DFT results

GGA-PBEsol gives neutral Co_Cu (next to 8 Al and 3 Co) in CoAgCu2Al6 (P3m1) (30-atom supercell, referenced to the pure elements) (remark: doubtful) a formation energy of -0.82 eV.

AM05 gives neutral Va_Al (10-fold site) in La3Al11 (C2/m) (28-atom supercell, Al-rich conditions) (remark: doubtful: it includes the strain energy of another functional's geometry) a formation energy of 1.26 eV.